Formula	Space group	Case	Method	ΔM_tot per vacancy [μ_B]
N40PdTi39	I4, No. 79	neutral vacant N site	r²SCAN	0.00